DFT (r2SCAN) gives La$_{2}$PtAu$_{3}$Zn$_{4}$ (P$\bar{4}$m2) an imaginary part of the interband dielectric function at 0.5 eV of 103, an imaginary part of the interband dielectric function at 0.75 eV of 62, an imaginary part of the interband dielectric function at 1 eV of 43, an imaginary part of the interband dielectric function at 1.25 eV of 28, an imaginary part of the interband dielectric function at 1.5 eV of 22 and an imaginary part of the interband dielectric function at 2 eV of 13.
DFT (r2SCAN) predicts that Sr$_{2}$Pd$_{3}$Zn$_{6}$ (P$\bar{6}$2m) has an imaginary part of the interband dielectric function at 0.5 eV of 92, an imaginary part of the interband dielectric function at 0.75 eV of 46, an imaginary part of the interband dielectric function at 1 eV of 26, an imaginary part of the interband dielectric function at 1.25 eV of 31, an imaginary part of the interband dielectric function at 1.5 eV of 23 and an imaginary part of the interband dielectric function at 2 eV of 14.
DFT (r2SCAN) predicts that La2YIr4Ge3 (P-4m2) has an imaginary part of the interband dielectric function at 0.5 eV of 34, an imaginary part of the interband dielectric function at 0.75 eV of 29, an imaginary part of the interband dielectric function at 1 eV of 22, an imaginary part of the interband dielectric function at 1.25 eV of 19, an imaginary part of the interband dielectric function at 1.5 eV of 15 and an imaginary part of the interband dielectric function at 2 eV of 14.
DFT (r2SCAN) gives TiCuAuZn (F-43m) an imaginary part of the interband dielectric function at 3 eV of 12 and an imaginary part of the interband dielectric function at 5 eV of 9.0.
DFT (r2SCAN) gives LaCo$_{2}$Zn (R$\bar{3}$m) an imaginary part of the interband dielectric function at 3 eV of 12 and an imaginary part of the interband dielectric function at 5 eV of 4.9.
DFT (r2SCAN) predicts that ScHf$_{4}$Ti (C2) has an imaginary part of the interband dielectric function at 0.5 eV of 41, an imaginary part of the interband dielectric function at 0.75 eV of 47, an imaginary part of the interband dielectric function at 1 eV of 42, an imaginary part of the interband dielectric function at 1.25 eV of 31, an imaginary part of the interband dielectric function at 1.5 eV of 24 and an imaginary part of the interband dielectric function at 2 eV of 25.
DFT (r2SCAN) predicts that ScSnH (P$\bar{6}$m2) has an imaginary part of the interband dielectric function at 0.5 eV of 0.00, an imaginary part of the interband dielectric function at 0.75 eV of 1.0, an imaginary part of the interband dielectric function at 1 eV of 7.0, an imaginary part of the interband dielectric function at 1.25 eV of 14, an imaginary part of the interband dielectric function at 1.5 eV of 12 and an imaginary part of the interband dielectric function at 2 eV of 17.
DFT (r2SCAN) predicts that YbMgF$_{4}$ (C2/c) has an imaginary part of the interband dielectric function at 0.5 eV of 1.2, an imaginary part of the interband dielectric function at 0.75 eV of 0.44, an imaginary part of the interband dielectric function at 1 eV of 0.27, an imaginary part of the interband dielectric function at 1.25 eV of 0.23, an imaginary part of the interband dielectric function at 1.5 eV of 0.26 and an imaginary part of the interband dielectric function at 2 eV of 0.45.
DFT (r2SCAN) predicts that MgAl5 (P1) has an imaginary part of the interband dielectric function at 0.5 eV of 195, an imaginary part of the interband dielectric function at 0.75 eV of 139, an imaginary part of the interband dielectric function at 1 eV of 85, an imaginary part of the interband dielectric function at 1.25 eV of 55, an imaginary part of the interband dielectric function at 1.5 eV of 35 and an imaginary part of the interband dielectric function at 2 eV of 15.
DFT (r2SCAN) gives Sr$_{2}$AgGa$_{7}$ (P$\bar{4}$m2) an imaginary part of the interband dielectric function at 0.5 eV of 52, an imaginary part of the interband dielectric function at 0.75 eV of 37, an imaginary part of the interband dielectric function at 1 eV of 20, an imaginary part of the interband dielectric function at 1.25 eV of 21, an imaginary part of the interband dielectric function at 1.5 eV of 18 and an imaginary part of the interband dielectric function at 2 eV of 25.
DFT (r2SCAN) predicts that NbFe5 (F-43m) has an imaginary part of the interband dielectric function at 3 eV of 19 and an imaginary part of the interband dielectric function at 5 eV of 9.3.
DFT (r2SCAN) predicts that La$_{2}$Rh$_{3}$PdSi$_{4}$ (P$\bar{4}$m2) has an imaginary part of the interband dielectric function at 0.5 eV of 70, an imaginary part of the interband dielectric function at 0.75 eV of 57, an imaginary part of the interband dielectric function at 1 eV of 38, an imaginary part of the interband dielectric function at 1.25 eV of 24, an imaginary part of the interband dielectric function at 1.5 eV of 15 and an imaginary part of the interband dielectric function at 2 eV of 12.